Computed values

Within DFT (r2SCAN), an In atom (bonded to 5 O; to 6 O without the defect; 2.54 Å from the defect) at an O vacancy (charge +2; the missing O was bonded to 3 In and 1 Ga; nearest metals In at 2.1 Å, Ga at 2.3 Å, In at 2.5 Å, In at 3.0 Å and Ga at 3.3 Å) in InGaZnO4 in the amorphous state (remark: such values missed their lab check, which had only other elements; a learned potential made the glass; includes a lasting rearrangement of the glass) is found to have a ¹¹⁵In NQCC (C_Q) of -202 MHz and an electric field gradient asymmetry parameter of 0.28.